{"formula": "bare Ru(0001)", "case": "reaction Hf(NMe2)4 → C8H23HfN4* + H* (by C-H scission; Hf(NMe2)4 = tetrakis(dimethylamido)hafnium) at a full inhibitor layer of CF3C2H4SH (bound by CF3C2H4SH → C3H4SF3* + ½ H2; 5.7 per nm²), less one molecule per cell,, 1.57 nm² cell, gas at 10 Pa", "xc": "transition-state theory on optB88-vdW//r2SCAN+rVV10", "remark": "not checked against measurements; an unconfirmed saddle; the reference layer relaxed to a lower form; with estimated vibrations", "Arrhenius activation energy for reaction from the adsorbed state (250 °C) [eV]": 1.52, "log10(k/s⁻¹) from the adsorbed state at 250 °C": -6.0, "decadic logarithm of the reaction probability per incident molecule at 250 °C": -18.9}
{"formula": "clean Rh(111)", "case": "MoO2Cl2 adsorbed, 0.99 nm² supercell, gas pressure 10 Pa", "xc": "transition-state theory on rev-vdW-DF2//r2SCAN+rVV10", "remark": "this method missed its lab check on desorption; its electronic state is in doubt; r2SCAN+rVV10's magnetism here may be an artefact", "log10 of the equilibrium fractional coverage by the intact molecule at 250 °C, ignoring reactions": 0.0}
{"formula": "methylated amorphous SiO2 (a model of SiOCH), with 2.8 Si-CH3 and 1.4 OH per nm², carrying the product of O-H* + Mo(PhEt)2 → O-Mo(PhEt)(PhEt·H)*", "case": "reaction Mo(PhEt)(PhEt·H)* + H2 → Mo(PhEt·H)(H2)* + PhEt (with the co-reactant's H-H bond parted), 1.45 nm² surface unit cell", "xc": "rev-vdW-DF2//r2SCAN+rVV10", "remark": "not checked against measurements; a lower path may exist; an approximate top, which may be no true saddle; its electronic state is in doubt; one patch of a glass that a learned potential made; the precursor's own reaction is doubtful; the slab may have a lower form", "activation barrier from the adsorbed state [eV]": 1.29, "E_TS relative to the separated reactants [eV]": 1.21}
{"formula": "amorphous HfO₂ with 6.7 OH per 100 Å² of surface", "case": "reaction [C4H9S]* + HfCpCl3 → Cl* + [C4H9S]Hf(C5H5)Cl2 (HfCpCl3 = trichloro(cyclopentadienyl)hafnium) at a full inhibitor layer of butanethiol (bound by BuSH + OH* → C4H9S* + H2O; 3.3 per nm²), 1.19 nm² surface unit cell", "xc": "ωB97M-V//r2SCAN+rVV10", "remark": "not checked against measurements; one patch of a glass that a learned potential made", "reaction energy including product desorption, relative to the separated reactants [eV]": 0.22}
{"formula": "amorphous Ta₂O₅ surface with 4.7 OH per nm², after dissociative adsorption Ru(chd)(CO)₃ → Ru(chd)(CO)₂* + CO", "case": "reaction Ru(chd)(CO)2* + H2 → RuH(CO)2(chd·H)* (and then RuC8H10O2 leaves to the gas), 1.27 nm² supercell, gas pressure 10 Pa", "xc": "transition-state theory on ωB97M-V//r2SCAN+rVV10", "remark": "not checked against measurements; a higher saddle may lie on the way; a lower path may exist; an upper limit; one patch of a glass that a learned potential made; the precursor's own reaction is doubtful; the saddle may be that of another motion; the slab has a lower form", "log10 of the net rate per site in s⁻¹ at 150 °C, ignoring competing reactions": -5.8, "log10 of the net rate per site in s⁻¹ at 250 °C, ignoring competing reactions": -4.0, "log10 of the net rate per site in s⁻¹ at 350 °C, ignoring competing reactions": -2.7, "log10 of the net rate per site in s⁻¹ at 450 °C, ignoring competing reactions": -1.8}
{"formula": "amorphous Si3N4 with 4.3 F and 4.3 NH per nm²", "case": "bis(ethylcyclopentadienyl)ruthenium adsorbed, 1.16 nm² cell, gas at 10 Pa", "xc": "transition-state theory on HSE06-D3(BJ)//r2SCAN+rVV10", "remark": "not checked against measurements; crowded by its periodic images; one patch of a glass that a learned potential made; the slab has a lower form", "log10 of the equilibrium fractional coverage by the intact molecule at 250 °C, ignoring reactions": -4.6}
{"formula": "clean W(110)", "case": "reaction C4H11OSi* → CH3* + C3H8OSi* at a full inhibitor layer of methoxytrimethylsilane (bound by SiMe3(OMe) → SiC4H11O* + ½ H2; 2.7 per nm²), 1.48 nm² surface unit cell", "xc": "r2SCAN+rVV10", "remark": "this method missed its lab check on layers' densities and losses; other bonds change too; some of the layer's molecules broke further as it was packed; the products may lie far above their lowest places", "reaction energy excluding product desorption [eV]": -1.74}
{"formula": "amorphous Al₂O₃ with 7.2 OH per 100 Å² of surface", "case": "MoO2Cl2 adsorbed on a full inhibitor layer of (dimethylamino)dimethyl(octyl)silane (bound by SiMe2(nOct)(NMe2) + H* → SiC10H23* + C2H7N; 2.7 per nm²), 1.11 nm² surface unit cell", "xc": "transition-state theory on optB88-vdW//r2SCAN+rVV10", "remark": "not checked against measurements; one patch of a glass that a learned potential made; the slab has a lower form; with estimated vibrations", "Arrhenius E_a for molecular desorption at 400 °C [eV]": 0.67, "250 °C rate constant for desorption as the intact molecule, as log10(k/s⁻¹)": 9.9, "400 °C rate constant for desorption as the intact molecule, as log10(k/s⁻¹)": 11.4, "550 °C rate constant for desorption as the intact molecule, as log10(k/s⁻¹)": 12.3}
{"formula": "bare Cu(111)", "case": "reaction C4H11O3Si* + H2O → Si(nBu)(OH)3 + OH* at a full inhibitor layer of butyltrihydroxysilane (bound by Si(nBu)(OH)3 → SiC4H11O3* + ½ H2; 5.4 per nm²), 1.48 nm² cell", "xc": "rev-vdW-DF2//r2SCAN+rVV10", "remark": "r2SCAN+rVV10 missed its lab check on layers' densities and losses", "reaction energy to the adsorbed products, relative to the separated reactants [eV]": 0.41, "reaction energy including product desorption, relative to the separated reactants [eV]": 1.33, "by-product desorption energy [eV]": 0.92}
{"formula": "(2×1)-reconstructed Si₀.₅Ge₀.₅(100) with each dimer atom capped by one H", "case": "MoOCl4 adsorbed, 1.22 nm² surface unit cell", "xc": "rev-vdW-DF2//r2SCAN+rVV10", "remark": "not checked against measurements; an electron probably moves on adsorption; one random arrangement of the alloy", "energy of molecular adsorption, with negative values meaning bound [eV]": -0.84}
{"formula": "hydroxylated h-La₂O₃(0001) with 10.0 OH nm⁻²", "case": "HfCl4 adsorbed on a full inhibitor layer of butanethiol (bound by BuSH + OH* → C4H9S* + H2O; 5.8 per nm²), 1.20 nm² supercell, gas pressure 10 Pa", "xc": "transition-state theory on optB88-vdW//r2SCAN+rVV10", "remark": "not checked against measurements; the slab has a lower form; the surface has many forms, and lower ones may exist; with estimated vibrations", "log10 of the equilibrium fractional coverage by the intact molecule at 250 °C, ignoring reactions": -8.9}
{"formula": "clean Co(0001)", "case": "reaction C5H7O2* + H2O → Hacac + OH* at a full inhibitor layer of acetylacetone (enol) (bound by Hacac → C5H7O2* + ½ H2; 2.7 per nm²), 1.47 nm² surface unit cell", "xc": "r2SCAN+rVV10", "transition-state Bader charge of the reacting H atom [e]": 0.65}